DFT results

| crystal | system | method | remark | adsorption energy before reaction (negative if bound) [eV] | reaction energy (from the separated reactants to the separated products) [eV] | reaction energy (from the separated reactants to the separated products, at the best site found) [eV] | reaction energy (from the separated reactants to the adsorbed products, before desorption) [eV] | desorption energy of the gaseous product [eV] |
|---|---|---|---|---|---|---|---|---|
| α-cristobalite SiO₂(101) terminated by 4.9 non-geminal single silanol groups per nm² | reaction O-H* + CoCl2(tmeda) → O-CoCl(tmeda)* + HCl (first ligand exchange; tmeda = tetramethylethylenediamine), surface cell area 1.63 nm² | rev-vdW-DF2//r2SCAN+rVV10 | not checked against measurements | -1.04 | -0.06 | -0.15 | -0.08 | 0.03 |